crystal & symmetry & functional & difference between the lowest direct and fundamental band gaps (E$_{dir}$ − E$_g$) in DD-r2SCANH [eV] \\
\hline
Zn$_3$Ge$_5$Re$_4$O$_6$N$_{10}$ & R3m, #160 & DD-r2SCANH with spin-orbit coupling & 0.12 \\
Sn2O(SO4) & P-421c & DD-r2SCANH with spin-orbit coupling & 0.00 \\
InNbO3 & R-3 & DD-r2SCANH with spin-orbit coupling & 0.54 \\
BaSiO$_3$ & R$\bar{3}$m, #166 & DD-r2SCANH with spin-orbit coupling & 0.27 \\
WSi$_2$N$_4$ & R3m, #160 & DD-r2SCANH with spin-orbit coupling & 0.15 \\
Bi$_2$Se$_2$S & Pnma, #62 & DD-r2SCANH with spin-orbit coupling & 0.09 \\
MgSi$_2$C$_2$ & R$\bar{3}$m, #166 & DD-r2SCANH & 2.34 \\
IrAsTe & P213 & DD-r2SCANH with spin-orbit coupling & 0.54 \\
LiTaTeO$_6$ & P4$_2$nm, #102 & DD-r2SCANH with spin-orbit coupling & 0.21 \\
ZrSnS$_3$ & Pnma, #62 & DD-r2SCANH with spin-orbit coupling & 0.00 \\
CaPbS$_2$ & I4$_1$/amd, #141 & DD-r2SCANH with spin-orbit coupling & 0.02 \\
ScSeBr & Pmmn, #59 & DD-r2SCANH with spin-orbit coupling & 0.05 \\